Calculated properties

C9H9ClN2O2 in P-1, +0.8% biaxial strain in the (001) plane
functional: r²SCAN+D3(BJ)-ATM
calculated smallest direct gap: 2.760 eV

YIn₅AlN₇ in R3m, +2% biaxial strain parallel to (0001)
functional: evGW0@r²SCAN
calculated smallest direct gap: 1.164 eV

NaH in P6₃mc, in the AgH lattice
functional: PBEsol
calculated smallest direct gap: 4.492 eV

Ba₃SrNb₂O₉ in P3̄m1, -1.2% axial strain in the [112̄0] direction
functional: B3PW91
calculated smallest direct gap: 4.845 eV